Simulation summary

When Ir(EtCp)(CO)2 adsorbed on Ir(111) precovered with 7.4 O per nm² (surface cell area 1.61 nm²) is calculated with r2SCAN+rVV10//rev-vdW-DF2 (remark: the same calculation in rev-vdW-DF2 missed its lab check on clean surfaces; an adsorbate's ring lies on the surface, and has nearly left its metal), the change in adsorption energy from the clean surface (positive if weaker) is 1.59 eV.

We ran r2SCAN+rVV10//rev-vdW-DF2 on Al(C₂H₅)₃ on Al/Sc-terminated Al₃Sc(111) with 5.2 preadsorbed I atoms/nm² (surface cell area 1.16 nm²) (remark: the same calculation in rev-vdW-DF2 missed its lab check on clean surfaces; it binds differently on the clean surface) and found that its change in adsorption energy from the clean surface (positive if weaker) is 0.72 eV.

When HCHO adsorbed on Mo(110) precovered with 2.3 (Cp) per nm² (1.75 nm² cell) is calculated with optB88-vdW//rev-vdW-DF2 (remark: the same calculation in rev-vdW-DF2 missed its lab check on clean surfaces; the clean surface's cell may differ in width), the change in adsorption energy from the clean surface (positive if weaker) is 0.02 eV.

We ran optB88-vdW//rev-vdW-DF2 on SiH3SiH2SiH2 adsorbed on Si-terminated NiSi2(111) precovered with 8.7 Cl per nm² (1.15 nm² cell) (remark: the same calculation in rev-vdW-DF2 missed its lab check on clean surfaces; the surface itself rearranges; the layer rearranges into a higher form than its reference, and a lower one may exist; an adsorbed state may be short-lived) and found that its change in adsorption energy from the clean surface (positive if weaker) is 1.38 eV.